Computed values

La5PdSn2 [I4/mmm]
functional: GGA-PBEsol
transverse elastic wave velocity in the polycrystal: 1.651 km/s
elastic-constant Debye temperature T_D: 181.6 K

BeSiBiSb [Cc]
functional: GGA-PBEsol
transverse elastic wave velocity in the polycrystal: 2.463 km/s
elastic-constant Debye temperature T_D: 276.5 K

Cu6SnWSeS7 [R3m]
functional: PET-MAD-S 1.6 (machine-learned potential)
transverse elastic wave velocity in the polycrystal: 2.141 km/s
elastic-constant Debye temperature T_D: 262.2 K

Ta5VSn6 [C2/m]
functional: PET-MAD-S 1.6 (machine-learned potential)
transverse elastic wave velocity in the polycrystal: 2.570 km/s
elastic-constant Debye temperature T_D: 301.2 K

Ti6Ru2Zn3Cd [I4mm]
functional: MACE-MPA-0 (machine-learned potential)
transverse elastic wave velocity in the polycrystal: 2.655 km/s
elastic-constant Debye temperature T_D: 353.6 K

MgZn3CdTe5 [P1]
functional: PET-OMat-S (machine-learned potential)
transverse elastic wave velocity in the polycrystal: 1.864 km/s
elastic-constant Debye temperature T_D: 195.8 K

Fe2Ga2Ge [P-3m1]
functional: GGA-PBEsol
remark: not the ground state
transverse elastic wave velocity in the polycrystal: 2.852 km/s
elastic-constant Debye temperature T_D: 394.9 K

Ca6Pd2SbAu3 [Immm]
functional: MACE-MPA-0 (machine-learned potential)
transverse elastic wave velocity in the polycrystal: 1.826 km/s
elastic-constant Debye temperature T_D: 209.4 K